{"formula": "WRh", "sg": "No. 51", "case": "(100)-oriented surface, slab thickness = 11.0 Å", "xc": "r2SCAN", "average DOS within approximately ±0.2 eV of the Fermi level [states/eV per atom]": 0.766}
{"formula": "InGa2As3", "sg": "No. 115", "case": "neutral In-on-Ga antisite defect (site 2 of 3), 24 atoms per supercell, pure elements as reference", "xc": "HSE06", "remark": "doubtful: it includes the strain energy of another functional's geometry", "formation energy [eV]": 0.29}
{"formula": "cubic perovskite BaNbO3", "xc": "OFR2", "average DOS within approximately ±0.4 eV of the Fermi level [states/eV per atom]": 0.254}
{"formula": "InS", "sg": "Pnnm", "case": "C substituting for S, 25% C", "xc": "HSE06", "average nearest-neighbor distance at the 3-coordinate dopant site [Å]": 2.085, "relative change in volume per atom [%]": 4.362}
{"formula": "ZrSnO4", "sg": "No. 109", "xc": "r2SCAN", "mean atomic volume [A^3/atom]": 12.6}
{"formula": "Li2HgHF6", "sg": "No. 12", "xc": "r2SCAN", "mean atomic volume [A^3/atom]": 10.7}
{"formula": "chalcopyrite CuInSe2", "sg": "I-42d", "case": "Zn substituting for Cu, 1 in 10", "xc": "r2SCAN", "remark": "doubtful", "ΔE_sub [eV]": -0.06}
{"formula": "SnPtGe", "sg": "F-43m", "case": "Bi substituting for Ge, 1 in 8", "xc": "HSE06", "average DOS within approximately ±0.4 eV of the Fermi level [states/eV per atom]": 0.356}
{"formula": "ScIn4N5", "sg": "No. 87", "xc": "SCAN+rVV10", "reciprocal of the direction-averaged inverse hole effective mass [m_e]": 0.542}
{"formula": "TiV2Se6", "case": "neutral vanadium vacancy in a sheet, 27 atoms per supercell, pure elements as reference", "xc": "WC", "remark": "doubtful: it includes the strain energy of another functional's geometry", "formation energy [eV]": 3.82}
{"formula": "Ca2MgCu4Si3", "sg": "No. 21", "case": "Ti at the Ca position, 1/6 substitution", "xc": "HSE06", "average DOS within approximately ±0.4 eV of the Fermi level [states/eV per atom]": 0.340}
{"formula": "L12 Fe3Ge", "case": "Sb at the Ge position, 1/8 substitution", "xc": "r2SCAN", "unit cell dimension a [Å]": 3.688, "average nearest-neighbor distance at the 12-coordinate dopant site [Å]": 2.658, "relative change in volume per atom [%]": 1.801}